DFT results

Task: estimate the DFT (r2SCAN) result for Be on Ge's site in α-quartz GeO2 (P3121).
Answer: beryllium Bader net charge at a total defect charge of +3 1.77 e, beryllium Bader net charge at a total defect charge of +2 1.76 e and beryllium Bader net charge at a total defect charge of -2 1.77 e